Simulation summary

formula & case & functional & remark & energy of the pre-reaction complex relative to the gas-phase molecule and the bare glass [eV] \\
\hline
amorphous H₁₂Si₁₀₈ (a-Si:H, 10 at.% H) & reaction Si-Si + HCl → Si-Cl + H-Si of one molecule with one Si-Si bond, one bond picked for low E_TS, r = 2.33 Å, attacked Si coordination: 4 Si, leaving Si coordination: 4 Si at 89°/111°/134° to the bond & rev-vdW-DF2 on r²SCAN+rVV10 geometries & not checked against measurements; a learned potential made the glass; some cells of the glass have a lower form & -0.42 \\
amorphous-phase Ta₃N₅ & reaction Ta-N + H2S → Ta-SH + H-N of one molecule with one Ta-N bond, reaction at one typical 2.09 Å bond, where the attacked Ta has 5 N ligands and the departing N binds 4 Ta at 97°, 99° and 148° to that bond & r²SCAN+rVV10 & not checked against measurements; a learned potential made the glass; other bonds change too; the search is unsure in glasses with a metal & 1.52 \\
amorphous-phase TeO₂ & reaction Te-O + H2O → Te-OH + H-O of one molecule with one Te-O bond, one representative site, d(Te–O) = 2.13 Å, ∠Te–O–Te = 132°, attacked Te bound to 4 O, leaving O to 2 Te & rev-vdW-DF2 on r²SCAN+rVV10 geometries & not checked against measurements; a learned potential made the glass; other bonds change too & -0.12 \\
Si₂₈B₆P₄O₇₅ glass (a borophosphosilicate with Si, B and P in the atomic proportions 14:3:2) & reaction P=O + H2 → P(H)-OH of one molecule with one P=O bond, attack on P at one representative 1.45 Å double bond whose O is attached to 1 P, with P–O distances of 1.45, 1.56, 1.56 and 1.58 Å around the attacked atom & PBE0-D3(BJ) on r²SCAN+rVV10 geometries & not checked against measurements; the glass is a bond-switching model & 0.26 \\
amorphous ZrSiO4 & reaction Zr-O + NH3 → Zr-NH2 + H-O of one molecule with one Zr-O bond, at one 1.93 Å bond picked for a low transition state and for a low product, with the attacked Zr bonded to 7 O, and the leaving O to 2 Zr at an angle of 116° to the bond & r²SCAN+rVV10 & not checked against measurements; a learned potential made the glass; other bonds change too; the search is unsure in glasses with a metal & -0.83 \\
amorphous-phase La₂Si₂O₇ & reaction Si-O + HCl → Si-Cl + H-O of one molecule with one Si-O bond, single typical site, bond length 1.69 Å, target Si coordination: 4 O, leaving O coordination: 2 Si and 1 La, angles to the bond at O: 90°, 135° & r²SCAN on r²SCAN+rVV10 geometries & not checked against measurements; a learned potential made the glass; other bonds change too; the search is unsure in glasses with a metal; includes a lasting rearrangement of the glass & 3.51 \\
carbon-bridged OSG (SiCOH) with bridging CH₂:O = 1:3 (model Si₃₂C₁₆O₄₈H₃₂) & reaction Si-C + H2S → Si-SH + H-C of one molecule with one Si-C bond, scission of one 1.85 Å bond chosen for its low-lying transition state, with 2 O and 2 C around the attacked silicon and 2 H and 2 Si around the leaving carbon, whose other bonds lie 106°, 111° and 114° from it & PBE0-D3(BJ) on r²SCAN+rVV10 geometries & not checked against measurements; the glass is a bond-switching model & -0.62 \\
amorphous-phase Zn₂SiO₄ & reaction Zn-O + H2 → Zn-H + H-O of one molecule with one Zn-O bond, attack at Zn in 5-fold O coordination, breaking a typical 2.07 Å bond to O, which has 1 Si and 3 Zn nearest neighbors and bond angles of 96°, 117° and 121° with that bond & rev-vdW-DF2 on r²SCAN+rVV10 geometries & not checked against measurements; a learned potential made the glass; the search is unsure in glasses with a metal & 0.88 \\
amorphous InGaZnO4 & reaction Ga-O + H2O → Ga-OH + H-O of one molecule with one Ga-O bond, at one 1.84 Å bond picked as typical, with the attacked Ga bonded to 4 O, and the leaving O to 2 Ga and 1 Zn at angles of 118° and 122° to the bond & rev-vdW-DF2 on r²SCAN+rVV10 geometries & not checked against measurements; a learned potential made the glass; other bonds change too; the search is unsure in glasses with a metal; includes a lasting rearrangement of the glass & 1.37 \\
fluorosilicate glass (SiOF) with 7 atomic percent fluorine (model composition Si₃₆F₈O₆₈) & reaction Si-O + HBr → Si-Br + H-O of one molecule with one Si-O bond, at one 1.59 Å bond picked as typical, with the attacked Si bonded to 1 F and 3 O, and the leaving O to 2 Si at an angle of 153° to the bond & r²SCAN on r²SCAN+rVV10 geometries & not checked against measurements; the glass is a bond-switching model & 0.08 \\
densified a-SiO₂ & reaction Si-O + H2 → Si-H + H-O of one molecule with one Si-O bond, scissile bond of 1.65 Å chosen to give a low-energy product, attacked Si center 4-fold coordinated by O, departing O 2-fold by Si with a bond angle of 124° & rev-vdW-DF2 on r²SCAN+rVV10 geometries & not checked against measurements; the glass is a bond-switching model & 0.24 \\
amorphous SiOCN with 11% H (modelled as Si40O40N18C10H14) & reaction Si-N + H2S → Si-SH + H-N of one molecule with one Si-N bond, at one 1.75 Å bond picked for a low product, with the attacked Si bonded to 2 O and 2 N, and the leaving N to 3 Si at angles of 125° and 126° to the bond & r²SCAN+rVV10 & not checked against measurements; the glass is a bond-switching model & -0.56 \\
amorphous-phase Zr₂Al₂O₇ & reaction Zr-O + H2 → Zr-H + H-O of one molecule with one Zr-O bond, single 2.12 Å bond chosen for low E_TS, 6 O around the attacked Zr, 2 Al and 1 Zr around the leaving O, whose other bonds make 108° and 130° with this one & rev-vdW-DF2 on r²SCAN+rVV10 geometries & not checked against measurements; a learned potential made the glass; the search is unsure in glasses with a metal & 0.46 \\
borosilicate glass with four B to 15 Si (modelled as Si30B8O72) & reaction B-O + H2 → B-H + H-O of one molecule with one B-O bond, at one 1.37 Å bond picked as typical, with the attacked B bonded to 3 O, and the leaving O to 1 B and 1 Si at an angle of 118° to the bond & rev-vdW-DF2 on r²SCAN+rVV10 geometries & not checked against measurements; the glass is a bond-switching model & 0.56 \\
amorphous-phase As₂Se₃ & reaction Se-Se + H2O → Se-OH + H-Se of one molecule with one Se-Se bond, typical homopolar bond of 2.37 Å, target Se with 1 Se and 1 As neighbours, departing Se with 1 Se and 1 As neighbours, making 101° with the bond & PBE0-D3(BJ) on r²SCAN+rVV10 geometries & not checked against measurements; a learned potential made the glass & -0.25 \\
amorphous HfSiO4 & reaction Hf-O + HBr → Hf-Br + H-O of one molecule with one Hf-O bond, at one 2.11 Å bond picked as typical, with the attacked Hf bonded to 6 O, and the leaving O to 1 Si and 2 Hf at angles of 92° and 135° to the bond & PBE0-D3(BJ) on r²SCAN+rVV10 geometries & not checked against measurements; a learned potential made the glass; the search is unsure in glasses with a metal & 1.43 \\
porous organosilicate glass (SiCOH) with two methyl groups to three Si (modelled as Si27C18O45H54) & reaction Si-O + H2S → Si-SH + H-O of one molecule with one Si-O bond, at one 1.63 Å bond picked as typical, with the attacked Si bonded to 3 O and 1 C, and the leaving O to 2 Si at an angle of 143° to the bond & rev-vdW-DF2 on r²SCAN+rVV10 geometries & not checked against measurements; the glass is a bond-switching model & -0.34 \\
amorphous-phase Si₄O₅N₂ & reaction Si-O + HBr → Si-Br + H-O of one molecule with one Si-O bond, scission of a representative 1.61 Å bond, with 3 O and 1 N around the attacked silicon and 2 Si subtending 149° at the leaving oxygen & r²SCAN+rVV10 & not checked against measurements; a learned potential made the glass & 1.50 \\
amorphous-phase Hf₂Si₂O₅N₂ & reaction Si-O + HCl → Si-Cl + H-O of one molecule with one Si-O bond, scission of a representative 1.67 Å bond, with 2 O and 2 N around the attacked silicon and 2 Si subtending 129° at the leaving oxygen & rev-vdW-DF2 on r²SCAN+rVV10 geometries & not checked against measurements; a learned potential made the glass; other bonds change too; the search is unsure in glasses with a metal & 1.54 \\
amorphous-phase WO₃ & reaction W-O + HBr → W-Br + H-O of one molecule with one W-O bond, one representative site, d(W–O) = 1.91 Å, ∠W–O–W = 108°, attacked W bound to 5 O, leaving O to 2 W & PBE0-D3(BJ) on r²SCAN+rVV10 geometries & not checked against measurements; a learned potential made the glass; its cells are open ones, with large voids; the search is unsure in glasses with a metal & -0.49 \\
hydrogenated amorphous silicon carbonitride (SiCN:H) with 21% H (modelled as Si46N32C26H28) & reaction Si-H + HBr → Si-Br + H2 of one molecule with one Si-H bond, at one 1.5 Å bond picked as typical, with the attacked Si bonded to H at 1.50, C at 1.82, C at 1.84 and C at 1.88 Å, and the leaving H to 1 Si & r²SCAN on r²SCAN+rVV10 geometries & not checked against measurements; the glass is a bond-switching model; other bonds change too; this glass's gap and easiest reactions may be those of defects & 1.44 \\
amorphous-phase Nb₂O₅ & reaction Nb-O + CH3OH → Nb-OCH3 + H-O of one molecule with one Nb-O bond, one representative site, d(Nb–O) = 1.83 Å, ∠Nb–O–Nb = 136°, attacked Nb bound to 5 O, leaving O to 2 Nb & rev-vdW-DF2 on r²SCAN+rVV10 geometries & not checked against measurements; a learned potential made the glass; other bonds change too; the search is unsure in glasses with a metal; includes a lasting rearrangement of the glass & -0.29 \\
Si₃₆O₇₅H₆ model of amorphous SiO₂ with a 1:6 OH-to-Si ratio & reaction Si-O + CH3OH → Si-OCH3 + H-O of one molecule with one Si-O bond, single reaction site picked for a low TS: breaking bond 1.63 Å, first shell of attacked Si 4 O, first shell of leaving O 2 Si, angle at leaving atom 138° & r²SCAN on r²SCAN+rVV10 geometries & not checked against measurements; the glass is a bond-switching model & -0.29 \\
H-free amorphous silicon oxycarbide with 9 at.% C (Si₄₂C₁₀O₆₄ model) & reaction Si-O + H2S → Si-SH + H-O of one molecule with one Si-O bond, scission of a representative 1.66 Å bond, with 3 O and 1 C around the attacked silicon and 2 Si subtending 129° at the leaving oxygen & r²SCAN+rVV10 & not checked against measurements; the glass is a bond-switching model & -0.44 \\